Simulation summary

When an N atom (bonded to H and 2 C, and to Al of the surface; donating 2 H bonds to F) of intact adsorbed HNMe2 on AlN(0001) surface with three F atoms per four surface Al atoms (coverage 1.00 per nm²) is calculated with PBEsol ΔSCF on r²SCAN+rVV10 geometries (remark: its lab check passed, but had no case like this; the slab has an unscreened polarization field; the slab's own field lowers the top's lines by roughly 0.55 eV against the substrate's; a bond of the surface opens), the core-level N 1s binding energy (from the vacuum level of the adsorbate-free surface, calibrated to one measured line) is 406.23 eV and the core-level N 1s binding-energy shift (relative to the substrate's own line) is 2.76 eV.
When a surface N atom (bonded to H and 2 Si; donating an H bond to N; level with the adsorbate-free surface's top heavy atom) beside reacted aniline (split into C6H6N (on Si) and H (on N)) on bare β-Si3N4(10-10) (coverage 0.76 per nm²) is calculated with r²SCAN ΔSCF on r²SCAN+rVV10 geometries (remark: its lab check passed, but had no case like this; other products may be lower), the core-level N 1s binding energy (from the vacuum level of the adsorbate-free surface, calibrated to one measured line) is 403.28 eV, the core-level N 1s binding-energy shift (relative to the substrate's own line) is -0.23 eV, the initial-state part of the N 1s shift (relative to the substrate's own line) is -0.59 eV and the final-state (screening) part of the N 1s shift (relative to the substrate's own line) is 0.36 eV.
When an N atom (bonded to 2 C and Mg; accepting an H bond from O; one of 4 alike) of intact adsorbed bis(N,N'-diisopropylacetamidinato)magnesium on hydroxylated α-cristobalite SiO2(101) (single silanols, 4.9 OH/nm²) (coverage 0.61 per nm²) is calculated with r²SCAN ΔSCF on r²SCAN+rVV10 geometries (remark: its lab check passed, but had no case like this; at best metastable, as a reacted form is lower), the core-level N 1s binding energy (from the vacuum level of the adsorbate-free surface, calibrated to one measured line) is 403.07 eV.
We ran r²SCAN ΔSCF on r²SCAN+rVV10 geometries on an N atom (bonded to 2 C and Si, and to Al of the surface; one of 2 alike) of intact adsorbed SiH2(NMe2)2 on clean α-Al2O3(0001) slab (coverage 0.73 per nm²) (remark: its lab check passed, but had no case like this; partly dissociated, with a bond stretched by over 18%; a bond of the surface opens) and found that its core-level N 1s binding energy (from the vacuum level of the adsorbate-free surface, calibrated to one measured line) is 403.74 eV.